[HSE06-D3//r2SCAN+rVV10] HF on an amorphous SiO2 film surface with [OH] = 4.1 nm⁻², molecularly adsorbed at 0.69 per nm² (remark: the same calculation in r2SCAN+rVV10 missed its lab check; one small patch, and a learned potential made the glass; the surface is metastable, as it has a lower form): adsorption energy (negative if bound) = -0.68 eV